Sn(NMe2)4 adsorbed on bare amorphous InGaZnO4, not dissociated, surface concentration 0.86E14 cm-2; ωB97M-V//r²SCAN+rVV10 (remark: not checked against measurements; one small patch, and a learned potential made the glass); adsorption energy (negative if bound) -3.93 eV
bare MgO (100) substrate, surface O atom (bonded to 4 Mg, and to Si of the adsorbate; 0.5 Å above the adsorbate-free surface's top heavy atom) beside the adsorbed product of the step SiMe3(NMe2) → SiMe3* + NMe2*, surface coverage 0.71 nm⁻²; PBEsol ΔSCF on r²SCAN+rVV10 geometries (remark: its lab check passed, but had no case like this; the product may have lower forms); core-level O 1s binding energy (from the vacuum level of the adsorbate-free surface, calibrated to one measured line) 535.62 eV; core-level O 1s binding-energy shift (relative to the substrate's own line) 1.58 eV
4H-SiC, vacant Si site (Vac$_{Si}$), 4H, charge state -1, S = 3/2, hexagonal Si site, approximately C_3v symmetry; HSE06 (remark: such values missed their lab check; not corrected for spin contamination; values under 150 MHz may be the supercell's); zero-field splitting D (spin-spin part only) 12 MHz; size of the zero-field splitting E (spin-spin part only) 0.00 MHz
Gd-doped wurtzite GaN with Gd on 33.3% of cation sites, (0001) monodomain film, in-plane biaxial strain -1%, a single quasi-random Ga$_{32}$Gd$_{16}$N$_{48}$ configuration; r²SCAN+rVV10 (remark: not checked against measurements); elastic constant C11 226 GPa; elastic constant C12 125 GPa; elastic constant C13 121 GPa; elastic constant C33 236 GPa; elastic constant C44 50 GPa
gas-phase reaction e + CH$_3$CCl$_3$ → CH$_3$⁺ + CCl$_3$ + 2e, parent molecule: 1,1,1-trichloroethane; ωB97M-V//ωB97X-D3(BJ); thermochemical threshold energy at 0 K 13.41 eV
ZrO$_2$ (amorphous), reaction Zr-O + NH3 → Zr-NH2 + H-O of one molecule with one Zr-O bond, reaction product for a single bond of length 2.03 Å selected for low TS energy, target Zr bound to 7 O, departing O bound to 3 Zr at 106° and 110° from the bond; r²SCAN+rVV10 (remark: a learned potential made the glass; other bonds change too; the attacked bond doesn't fully break); distance from the attacked Zr to the leaving O 2.21 Å; distance from the attacked Zr to the molecule's N 2.31 Å; distance from the molecule's N to the transferred H 2.23 Å; distance from the leaving O to the transferred H 0.97 Å
amorphous Al2O3 with 7.2 OH per nm², S atom (bonded to H and C, and to Al of the surface) of intact adsorbed EtSH, coverage 0.90 per nm²; PBEsol ΔSCF on r²SCAN+rVV10 geometries (remark: its lab check passed, but had no case like this; one small patch, and a learned potential made the glass; the surface is metastable, as it has a lower form); core-level S 2p3/2 binding energy (from the vacuum level of the adsorbate-free surface, calibrated to one measured line) 169.36 eV
amorphous SiOCN network in which 11% of the atoms are hydrogen (simulation cell Si$_{40}$O$_{40}$N$_{18}$C$_{10}$H$_{14}$), reaction Si-N + NH3 → Si-NH2 + H-N of one molecule with one Si-N bond, mean of representative bonds, n = 3; PBE0-D3(BJ) on r²SCAN+rVV10 geometries (remark: the same calculation in r2SCAN+rVV10 missed its lab check on reaction energies; the glass is a bond-switching model; at some sites the attacked bond doesn't fully break); reaction energy (from the free gas and the empty glass, negative if favourable) 1.38 eV
interstitial O$_2$ molecule in a-InZnO with In:Zn = 2:1, cavity-adjacent position occupied in the 0 charge state by spin-triplet O$_2$, with a 2.56 Å In–O bond and the second O uncoordinated by metal; r2SCAN (remark: a learned potential made the glass; not checked against measurements, and a related check on crystals missed; one site in one model); transition level below conduction band (0/-2) 0.11 eV
Al in place of one Ru atom in the top plane of the Ru(0001) surface; rev-vdW-DF2; height of Al above the clean surface's top atoms 0.17 Å; displacement of Al from the lattice site 0.17 Å; distance from Al to the nearest Ru 2.74 Å; Bader charge of Al 1.26 e; largest displacement of a host atom 0.05 Å
near-interfacial V_O in an amorphous HfO$_2$/InGaZnO$_4$ bilayer, both layers amorphous, layer: amorphous HfO$_2$, distance from interface 1: 0.0 Å, bonded atoms: 2 Hf + 1 In + 1 Zn; HSE06 (remark: one site in one model; one charge is only metastable; includes a wider rearrangement of the stack; not converged with the cell's size; this method missed its lab check; includes rebonding); vertical level above valence band of amorphous InGaZnO4 (charge 0 to +1) 1.33 eV; relaxation energy after the vertical transition (charge 0 to +1) 1.36 eV; mass-weighted displacement ΔQ between the charge states (+1/0) 9.8 amu^½ Å
amorphous Ga2O3, Ga atom (with a share of the trapped electrons; neighbours O at 1.91, 2.03, 2.05 and 2.11 Å; nearest metal Ga at 2.41 Å; 4.09 Å from the defect) at interstitial H (charge -1; as a hydroxyl; nearest metals Ga at 2.5 Å, Ga at 2.6 Å, Ga at 2.6 Å, Ga at 2.7 Å and Ga at 3.0 Å); r2SCAN (remark: such values missed their lab check; a learned potential made the glass; metals trap two of the electrons, and in HSE06 such forms are almost never as stable as charge +1); quadrupole coupling C_Q of ⁷¹Ga -23.6 MHz; field-gradient asymmetry η 0.26
an SnS-type monolayer of SnS, at -2% strain along the zigzag axis with the other axis held, relaxed from a polar start; r²SCAN+rVV10 (remark: not checked against measurements); valence band maximum relative to the vacuum above (at Γ) -4.890 eV; conduction band minimum relative to the vacuum above (at 0.81 of the way from Γ to Y) -3.138 eV
AlH2(N(CH3)3) adsorbed on Al-terminated γ-TiAl(110); rev-vdW-DF2 (remark: this method missed its lab check); formation energy (against Al(s), CH4(g), NH3(g) and H2(g)) 1.02 eV
rutile TiO$_2$, Cu dopant on a Ti site (Cu$_{Ti}$), charge +2, spin 5/2, about C1 symmetry, nucleus: O with 3 Ti at 1.91 to 2.03 Å, 3.51 Å from the atom with the most spin, mean of 2 alike; HSE06 (remark: a lower, rearranged state exists; the sign means little, as η is near 1); quadrupole coupling eQVzz/h of ¹⁷O 1.45 MHz; field-gradient asymmetry η 0.90
AlN in the flat-layer P6_3/mmc-type hexagonal structure (planarity imposed), with Ca on 33.3% and Ta on 16.7% of cation sites, 0 GPa, Al$_{24}$Ca$_{16}$Ta$_8$N$_{48}$ quasirandom supercell, single configuration; r²SCAN+rVV10; effective coordination number of N 3.7; mean bond length of N 2.030 Å
H_i near the Al$_2$O$_3$/4H-SiC(0001) interface, 1.2 Å into the amorphous Al2O3 from interface 1, the Si face, (0001), of 4H-SiC against Al2O3, bonded to 1 O at charge +1, bonded to 2 Al at charge -1; TASK (remark: one site in one model; shallow levels aren't counted; includes a wider rearrangement of the stack; its depth differs with its charge); stable charge with the Fermi level at the VBM of 4H-SiC 1 e; stable charge with the Fermi level at the CBM of 4H-SiC -1 e
BN (F-43m, #216), 1/6[11-2](111) slip, glide set, biaxially compressed by 2% parallel to the slip plane; r2SCAN (remark: not checked against measurements); unstable stacking fault energy (relaxed only along the normal) 4140 mJ/m²; fraction of the slip at the energy's maximum (relaxed only along the normal) 0.5; greatest restoring stress (relaxed only along the normal) 92.98 GPa; fault energy after the whole slip (relaxed only along the normal) 152 mJ/m²
bare W(110), reaction SiMe2(NMe2)2 → SiMe2(NMe2)* + NMe2* (SiMe2(NMe2)2 = bis(dimethylamino)dimethylsilane), 1.13 nm² cell; r²SCAN+rVV10 (remark: not checked against measurements); reaction energy (from the separated reactants to the adsorbed products, with the surface annealed) -3.35 eV
amorphous In-Ga-Zn oxide (In:Ga:Zn = 1:4:1), O atom (bonded to 1 In, 1 Ga and 1 Zn at 1.84 to 2.07 Å) (the higher in coupling of 2 such), defect-free, quenched sample 1; LAK on r²SCAN geometries (remark: such values missed their lab check; a learned potential made the glass; the sign means little, as η is near 1); quadrupole coupling C_Q of ¹⁷O -4.36 MHz
single Cu adatom on a free-standing pristine 1T-ZrS$_2$ monolayer; HSE06+rVV10 on r²SCAN+rVV10 geometries (remark: the same calculation in r2SCAN+rVV10 missed its lab check); binding energy (at its deepest site, against the free atom, positive if bound) 2.70 eV
reaction MoO2(CH3C(O)CC(CH3)O)(acac)* → MoO2(acac)* + CH3C(O)CC(CH3)O* on Mo(110), acac: acetylacetonate; harmonic transition-state theory on RPBE//rev-vdW-DF2 (remark: close to its periodic image, so may depend on the cell's size; the barrier may be too low, as DFT didn't follow the whole path; the barrier may be far too high, as the path may not begin at the reactant's lowest pose); log10 of the forward rate constant in s⁻¹ (200 °C) 10.9; log10 of the forward rate constant in s⁻¹ (300 °C) 11.4; log10 of the forward rate constant in s⁻¹ (400 °C) 11.7
polar Pca2₁ ZrO$_2$ with cation-site Sc and anion-site F fractions of 6.25% and 3.12% respectively, 0 GPa, Zr$_{30}$Sc$_2$O$_{62}$F$_2$ quasirandom supercell, single configuration; r2SCAN (remark: not checked against measurements); calculated band gap (counting any defect levels) 4.40 eV
gas-phase reaction Al(acac)I2 → Al(acac)I + I, acac: acetylacetonate; optB88-vdW//PBE0-D3(BJ) (remark: not checked against measurements); reaction enthalpy at 298 K 340.8 kJ/mol